Simulation summary

Crystal  System  Method  Remark  Result
bilayer of GaSe-type In2SeTe (Se-In-In-Te from the bottom) on GaSe-type In2SeTe (Te-In-In-Se from the bottom) in AbbA AbbA stacking  stacking order: bottom → top, anions: uppercase  HSE06-D3(BJ) on r2SCAN+rVV10 geometries  not checked against measurements; sensitive to the layer spacing, which this method didn't relax  energy relative to AbbA BccB stacking 164.06 meV per unit cell
bilayer of GaSe-type GaInS2 (S-Ga-In-S from the bottom) on GaSe in AbbA AbbA stacking  stacking listed bottom to top, anions in uppercase, layers strained to a common in-plane lattice constant  HSE06-D3(BJ) on r2SCAN+rVV10 geometries  not checked against measurements; sensitive to the layer spacing, which this method didn't relax  energy relative to AbbA BccB stacking 105.92 meV per unit cell
a parallel bilayer of GaSe-type AlSe midway between AbbA BccB and AbbA CaaC stacking  sites lettered from the bottom, anions in capitals  r2SCAN+rVV10  not checked against measurements  energy relative to AbbA BccB stacking 12.20 meV per unit cell; interlayer spacing between the facing atomic planes 3.492 Å
a bilayer of GaSe-type In2SSe (Se-In-In-S from the bottom) on GaSe-type In2SSe (S-In-In-Se from the bottom) in AbbA AbbA stacking  sites lettered from the bottom, anions in capitals  r2SCAN+rVV10  not checked against measurements  energy relative to AbbA BccB stacking 78.73 meV per unit cell; interlayer spacing between the facing atomic planes 3.861 Å
bilayer of GaSe-type Ga2SSe (S-Ga-Ga-Se from the bottom) on GaSe-type Ga2SSe (Se-Ga-Ga-S from the bottom) in AbbA AbbA stacking  stacking order: bottom → top, anions: uppercase  LDA  not checked against measurements  energy relative to AbbA BccB stacking 59.09 meV per unit cell; interlayer spacing between the facing atomic planes 3.738 Å